First-principles data

[WC] triclinic Li4SiGe3O10 (space group P1) (remark: doubtful: it includes the strain energy of another functional's geometry): energy of mixing from Li2Si2O5 and Li2Ge2O5 in the Ccc2 structure = 4.263 meV/atom